Relaxed structures from a DFT study of the reaction Ga(C2H5)3(g) → Ga(C2H5)2* + C2H5* (dissociative adsorption; Ga(C2H5)2 goes to the As atom and C2H5 to the Al atom) at two bonded surface atoms (bare Al and bare As) on clean AlAs(110)

They can include metastable forms and reference structures, such as a clean host or a free molecule. Learned potentials proposed many of the starting structures, and made any amorphous part.

A slab (Al30As30C6GaH27), relaxed in r2SCAN+rVV10 with the first 24 atoms held:
94
Lattice="12.0183 0 0 0 11.331 0 0 0 27.5" pbc="T T F"
H 0 0.912 6
H 4.006 0.912 6
H 8.012 0.912 6
H 2.003 3.366 6.041
H 6.009 3.366 6.041
H 10.015 3.366 6.041
H 0 6.578 6
H 4.006 6.578 6
H 8.012 6.578 6
H 2.003 9.031 6.041
H 6.009 9.031 6.041
H 10.015 9.031 6.041
Al 0 0 7.29
Al 4.006 0 7.29
Al 8.012 0 7.29
As 2.003 4.249 7.29
As 6.009 4.249 7.29
As 10.015 4.249 7.29
Al 0 5.665 7.29
Al 4.006 5.665 7.29
Al 8.012 5.665 7.29
As 2.003 9.915 7.29
As 6.009 9.915 7.29
As 10.015 9.915 7.29
As 4.008 1.343 9.319
As 8.012 1.343 9.322
As 12.017 1.343 9.32
Al 2.003 2.754 9.259
Al 6.011 2.759 9.266
Al 10.014 2.758 9.265
As 4.01 7.015 9.314
As 8.012 7.013 9.317
As 12.015 7.016 9.313
Al 2.003 8.425 9.262
Al 6.012 8.431 9.273
Al 10.012 8.431 9.273
As 2.003 4.174 11.277
As 6.018 4.16 11.297
As 10.007 4.16 11.296
Al 4.019 5.589 11.285
Al 8.013 5.605 11.302
Al 12.006 5.589 11.282
As 2.004 9.817 11.284
As 6.014 9.819 11.309
As 10.011 9.819 11.309
Al 4.009 11.237 11.288
Al 12.016 11.236 11.29
Al 8.012 11.253 11.304
As 4.011 1.324 13.282
As 12.013 1.322 13.284
As 8.013 1.357 13.315
Al 2.002 2.722 13.276
As 4.011 7.036 13.283
As 12.016 7.038 13.279
As 8.013 7.056 13.308
Al 5.996 2.767 13.354
Al 10.029 2.766 13.354
Al 2.005 8.466 13.364
Al 6.001 8.49 13.417
Al 10.025 8.49 13.417
Al 4.082 5.215 14.841
Al 8.011 5.195 14.833
Al 11.94 5.215 14.833
Al 8.015 10.85 14.899
Al 0.019 11.005 15.107
Al 3.994 11.01 15.106
As 2.001 4.08 15.366
As 6.029 3.995 15.513
As 9.995 3.996 15.51
As 2.006 9.657 15.453
As 6.004 9.706 15.548
As 10.025 9.705 15.551
H 4.065 1.586 16.055
H 12.009 1.563 16.066
H 3.25 0.235 17.013
C 3.693 1.246 17.037
H 0.76 0.222 17.07
C 0.349 1.246 17.064
Ga 2.021 2.387 17.35
H 5.614 0.633 17.898
H 10.405 0.737 17.903
C 4.791 1.328 18.091
C 11.259 1.392 18.101
H 5.211 2.333 18.127
H 10.889 2.417 18.124
H 2.703 5.442 18.092
H 4.034 4.424 18.627
C 3.014 4.736 18.868
C 2.058 3.548 18.953
H 4.391 1.097 19.08
H 11.636 1.151 19.097
H 1.04 3.892 19.159
H 2.336 2.902 19.794
H 3.06 5.295 19.807

A slab (Al30As30C6GaH27), relaxed in r2SCAN+rVV10 with the first 24 atoms held:
94
Lattice="12.0183 0 0 0 11.331 0 0 0 27.5" pbc="T T F"
H 0 0.912 6
H 4.006 0.912 6
H 8.012 0.912 6
H 2.003 3.366 6.041
H 6.009 3.366 6.041
H 10.015 3.366 6.041
H 0 6.578 6
H 4.006 6.578 6
H 8.012 6.578 6
H 2.003 9.031 6.041
H 6.009 9.031 6.041
H 10.015 9.031 6.041
Al 0 0 7.29
Al 4.006 0 7.29
Al 8.012 0 7.29
As 2.003 4.249 7.29
As 6.009 4.249 7.29
As 10.015 4.249 7.29
Al 0 5.665 7.29
Al 4.006 5.665 7.29
Al 8.012 5.665 7.29
As 2.003 9.915 7.29
As 6.009 9.915 7.29
As 10.015 9.915 7.29
As 0.001 1.348 9.315
As 4.006 1.349 9.316
As 8.015 1.355 9.311
Al 2.003 2.764 9.265
Al 6.01 2.764 9.268
Al 10.018 2.767 9.266
As 0.001 6.998 9.334
As 4.003 7.013 9.316
As 8.013 7.011 9.316
Al 1.994 8.423 9.269
Al 6.011 8.422 9.262
Al 10.02 8.42 9.265
As 2.002 4.159 11.298
As 6.012 4.162 11.301
As 10.017 4.163 11.291
Al 4.008 5.587 11.289
Al 8.018 5.594 11.296
Al 12.015 5.593 11.338
As 2.001 9.819 11.302
As 6.019 9.827 11.283
As 10.008 9.821 11.292
Al 4.01 11.239 11.277
Al 12.011 11.239 11.277
Al 8.014 11.26 11.28
As 4.015 1.341 13.282
As 11.979 1.335 13.284
As 8.013 1.364 13.283
Al 1.977 2.693 13.293
As 8.025 7.035 13.301
As 12.011 7 13.345
As 4.016 7.073 13.267
Al 6.008 2.783 13.369
Al 10.007 2.811 13.369
Al 1.968 8.449 13.384
Al 6.03 8.468 13.36
Al 10.041 8.454 13.372
Al 4.104 5.249 14.817
Al 8.039 5.174 14.845
Al 4.011 10.834 14.842
Al 8.009 10.857 14.844
Al 12.015 10.856 14.879
As 2.038 4.114 15.255
Al 11.96 5.455 15.265
As 6.029 4.012 15.511
As 10.004 3.993 15.486
As 2.006 9.685 15.525
As 6.015 9.673 15.512
As 10.006 9.685 15.52
H 11.43 7.187 16.379
H 0.085 1.873 16.533
C 11.995 6.514 17.06
H 0.858 7.127 17.272
H 1.441 1.485 17.589
C 0.392 1.793 17.583
Ga 1.281 4.606 17.594
H 3.175 6.294 17.79
H 11.825 0.991 18.044
H 10.237 5.725 18.081
H 4.231 4.008 18.221
C 0.175 3.126 18.296
H 11.141 3.411 18.257
C 11.097 6.363 18.295
C 2.738 5.577 18.493
H 10.722 7.335 18.625
C 3.797 4.61 19.024
H 11.623 5.918 19.145
H 2.31 6.171 19.307
H 0.443 3.036 19.355
H 4.621 5.138 19.512
H 3.375 3.918 19.757

A slab (Al30As30C6GaH27), relaxed in r2SCAN+rVV10 with the first 24 atoms held:
94
Lattice="12.0183 0 0 0 11.331 0 0 0 27.5" pbc="T T F"
H 0 0.912 6
H 4.006 0.912 6
H 8.012 0.912 6
H 2.003 3.366 6.041
H 6.009 3.366 6.041
H 10.015 3.366 6.041
H 0 6.578 6
H 4.006 6.578 6
H 8.012 6.578 6
H 2.003 9.031 6.041
H 6.009 9.031 6.041
H 10.015 9.031 6.041
Al 0 0 7.29
Al 4.006 0 7.29
Al 8.012 0 7.29
As 2.003 4.249 7.29
As 6.009 4.249 7.29
As 10.015 4.249 7.29
Al 0 5.665 7.29
Al 4.006 5.665 7.29
Al 8.012 5.665 7.29
As 2.003 9.915 7.29
As 6.009 9.915 7.29
As 10.015 9.915 7.29
As 0 1.349 9.316
As 4.006 1.349 9.315
As 8.014 1.356 9.31
Al 2.003 2.763 9.263
Al 6.009 2.765 9.268
Al 10.018 2.767 9.267
As 0 6.999 9.332
As 4.003 7.013 9.316
As 8.012 7.009 9.317
Al 1.994 8.423 9.269
Al 6.011 8.422 9.263
Al 10.019 8.42 9.265
As 2.001 4.159 11.294
As 6.011 4.162 11.303
As 10.016 4.161 11.295
Al 4.008 5.589 11.29
Al 8.018 5.593 11.299
Al 12.014 5.593 11.334
As 2 9.82 11.302
As 6.021 9.828 11.283
As 10.005 9.822 11.29
Al 4.011 11.239 11.277
Al 12.01 11.238 11.277
Al 8.013 11.262 11.279
As 4.015 1.341 13.283
As 11.978 1.334 13.286
As 8.012 1.366 13.283
Al 1.976 2.69 13.286
As 8.025 7.031 13.307
As 12.009 7.003 13.335
As 4.017 7.077 13.265
Al 6.007 2.785 13.374
Al 10.007 2.811 13.375
Al 1.967 8.448 13.383
Al 6.033 8.468 13.361
Al 10.038 8.455 13.368
Al 4.103 5.253 14.816
Al 4.01 10.833 14.842
Al 8.006 10.859 14.843
Al 8.039 5.169 14.854
Al 12.016 10.849 14.873
As 2.031 4.122 15.237
Al 11.952 5.468 15.26
As 6.024 4.013 15.517
As 10.008 3.99 15.496
As 2.007 9.682 15.526
As 6.014 9.673 15.514
As 10.004 9.688 15.517
H 11.368 7.212 16.343
H 0.152 1.941 16.664
C 11.972 6.569 17.018
H 0.818 7.216 17.195
H 3.171 6.479 17.452
Ga 1.374 4.709 17.574
H 1.537 1.598 17.696
C 0.488 1.906 17.706
H 10.262 5.753 18.095
H 11.935 1.124 18.216
H 11.254 3.553 18.336
C 2.863 5.804 18.262
C 11.112 6.412 18.278
C 0.287 3.266 18.373
H 3.697 5.114 18.425
H 10.724 7.38 18.604
H 11.667 5.99 19.121
H 0.568 3.218 19.43
H 1.781 7.344 19.365
C 2.573 6.61 19.527
H 3.457 7.159 19.861
H 2.259 5.965 20.351
